Computed values

[r2SCAN meta-GGA] thallium indium fluoride (TlIn2F4) (space group P1, triclinic): volume = 18.9 Å³ per atom
[r2SCAN meta-GGA] intermetallic Ca2NiPt4Sn3 (space group P-4m2, tetragonal): volume = 20.4 Å³ per atom
[r2SCAN+rVV10] cesium potassium zinc chloride (Cs3KZn2Cl8) (space group P-3m1, trigonal): volume = 32.5 Å³ per atom
[r2SCAN+U] calcium magnesium chromium oxide (CaMg14CrO16) (space group Pmmm, orthorhombic): volume = 9.7 Å³ per atom
[r2SCAN meta-GGA] calcium iridium indium boride (Ca2Ir5InB2) (space group P4/mbm, tetragonal): volume = 14.8 Å³ per atom
[r2SCAN meta-GGA] intermetallic La2AuZn4Ga3 (space group P-4m2, tetragonal): volume = 19.8 Å³ per atom
[r2SCAN meta-GGA] intermetallic Cu6Au2Al (space group C2/m, monoclinic): volume = 13.5 Å³ per atom
[r2SCAN meta-GGA] barium platinum vanadium oxide (BaPtV2O8) (space group P-3, trigonal): volume = 14.4 Å³ per atom
[r2SCAN meta-GGA] As2BaCs3O8 (space group C2/m, monoclinic): volume = 20.6 Å³ per atom
[r2SCAN meta-GGA] Ba2Mg3AuSn4 (space group P-4m2): volume = 28.3 Å³ per atom
[r2SCAN meta-GGA] intermetallic V2RuRh (space group C2/m, monoclinic): volume = 13.5 Å³ per atom
[r2SCAN meta-GGA] yttrium silver germanide (Y3Ag4Ge4) (space group Immm, orthorhombic): volume = 20.1 Å³ per atom